Computed values

## amorphous gallium zinc oxide with an atomic Ga:Zn ratio of 1:5, O atom (bonded to 4 Zn; 3.79 Å from the defect) at an O vacancy (charge +2; the missing O was bonded to 1 Ga and 3 Zn; nearest metals Zn at 2.0 Å, Zn at 2.4 Å, Zn at 2.6 Å, Ga at 2.6 Å and Zn at 3.0 Å)
HSE06 on r2SCAN geometries results
remark: such values missed their lab check; a learned potential made the glass
quadrupole coupling C_Q of ¹⁷O: 1.49 MHz

## amorphous gallium zinc oxide with an atomic Ga:Zn ratio of 5:1, O atom (bonded to 3 Ga at 1.86 to 1.91 Å) (the higher in coupling of 2 such), pristine structure from quench run 3
r2SCAN with semicore states results
remark: such values missed their lab check; a learned potential made the glass
quadrupole coupling C_Q of ¹⁷O: 6.35 MHz

## amorphous In-Ga-Zn oxide (In:Ga:Zn = 2:1:1), O atom (bonded to 1 In and 2 Ga; 3.87 Å from the defect) at an O vacancy with one H 2.3 Å away (charge -1; as H on metal; the missing O was bonded to 1 In, 1 Ga and 1 Zn; the metals nearest to the vacant site are Ga at 1.6 Å, In at 1.8 Å, Zn at 2.6 Å, Zn at 2.9 Å and Ga at 3.4 Å)
LAK on r2SCAN geometries results
remark: such values missed their lab check; a learned potential made the glass; metals trap two of the electrons, and in HSE06 such forms are almost never as stable as charge +1
quadrupole coupling C_Q of ¹⁷O: 4.61 MHz

## amorphous In-Ga oxide (In:Ga = 3:1), O atom (bonded to 2 In and 2 Ga; 3.99 Å from the defect) at interstitial H (charge -1; as a hydroxyl; nearest metals In at 2.4 Å, Ga at 2.6 Å, In at 2.6 Å, In at 2.7 Å and In at 2.8 Å)
LAK on r2SCAN geometries results
remark: such values missed their lab check; a learned potential made the glass; it may ionize in a larger cell; metals trap two of the electrons, and in HSE06 such forms are almost never as stable as charge +1
quadrupole coupling C_Q of ¹⁷O: -2.72 MHz

## amorphous In-Ga-Zn oxide (In:Ga:Zn = 1:3:2), O atom (bonded to 3 Ga; 2.77 Å from the defect) at interstitial H (charge -1; as H on metal; nearest metals Ga at 1.8 Å, In at 1.9 Å, Ga at 3.1 Å, Ga at 3.3 Å and Ga at 3.3 Å)
LAK on r2SCAN geometries results
remark: such values missed their lab check; a learned potential made the glass; usually not the lowest form at this charge; includes a lasting rearrangement of the glass
quadrupole coupling C_Q of ¹⁷O: 5.98 MHz

## a-InGaZnO (In:Ga:Zn = 2:1:3), O atom (bonded to 1 In, 1 Ga and 1 Zn; to 1 In, 1 Ga and 2 Zn without the defect; 3.71 Å from the defect) at an O vacancy (charge 0; the missing O was bonded to 1 In, 1 Ga and 2 Zn; nearest metals Zn at 1.6 Å, Zn at 1.6 Å, In at 2.0 Å, Ga at 2.3 Å and Zn at 3.3 Å)
HSE06 on r2SCAN geometries results
remark: such values missed their lab check; a learned potential made the glass
quadrupole coupling C_Q of ¹⁷O: 2.92 MHz

## amorphous In-Zn oxide (In:Zn = 2:1), O atom (bonded to 2 In and 2 Zn at 1.99 to 2.32 Å), defect-free, quenched sample 8
LAK on r2SCAN geometries results
remark: such values missed their lab check; a learned potential made the glass
quadrupole coupling C_Q of ¹⁷O: 2.10 MHz

## amorphous In-Ga-Zn oxide (In:Ga:Zn = 10:1:1), O atom (bonded to 4 In; 3.88 Å from the defect) at an O vacancy (charge +2; the missing O was bonded to 3 In and 1 Ga; nearest metals Ga at 2.2 Å, In at 2.3 Å, In at 2.8 Å and Ga at 3.9 Å)
HSE06 on r2SCAN geometries results
remark: such values missed their lab check; a learned potential made the glass; includes a lasting rearrangement of the glass
quadrupole coupling C_Q of ¹⁷O: 3.24 MHz

## a-InGaZnO (In:Ga:Zn = 3:2:1), O atom (bonded to 3 In; 3.19 Å from the defect) at interstitial H (charge +1; as a hydroxyl; nearest metals Ga at 2.5 Å, In at 2.6 Å, Ga at 2.6 Å, In at 2.7 Å and In at 2.8 Å)
LAK on r2SCAN geometries results
remark: such values missed their lab check; a learned potential made the glass
quadrupole coupling C_Q of ¹⁷O: 4.58 MHz

## amorphous indium gallium oxide with an atomic In:Ga ratio of 2:1, O atom (of a hydroxyl; neighbours In at 2.11 Å (which has 6 O), In at 2.14 Å (6 O), In at 2.35 Å (6 O); H at 0.975 Å; 0.97 Å from the defect) at interstitial H (charge -1; as a hydroxyl; nearest metals In at 2.4 Å, In at 2.5 Å, In at 2.5 Å, In at 2.6 Å and Ga at 3.0 Å)
HSE06 on r2SCAN geometries results
remark: such values missed their lab check; a learned potential made the glass; metals trap two of the electrons, and in HSE06 such forms are almost never as stable as charge +1; includes a lasting rearrangement of the glass
quadrupole coupling C_Q of ¹⁷O: -5.24 MHz
field-gradient asymmetry η: 0.35

## amorphous In-Ga oxide (In:Ga = 1:1), O atom (bonded to 2 In and 1 Ga at 1.82 to 2.34 Å), defect-free, quenched sample 6
r2SCAN with semicore states results
remark: such values missed their lab check; a learned potential made the glass
quadrupole coupling C_Q of ¹⁷O: 3.68 MHz

## amorphous indium zinc oxide with an atomic In:Zn ratio of 5:1, O atom (bonded to 4 In; 2.63 Å from the defect) at an O vacancy holding one H (charge -1; as H on metal; the missing O was bonded to 3 In; nearest metals In at 1.8 Å, In at 2.1 Å, In at 2.4 Å, In at 3.4 Å and In at 3.6 Å)
HSE06 on r2SCAN geometries results
remark: such values missed their lab check; a learned potential made the glass; it may ionize in a larger cell; metals trap two of the electrons, and in HSE06 such forms are almost never as stable as charge +1
quadrupole coupling C_Q of ¹⁷O: 2.90 MHz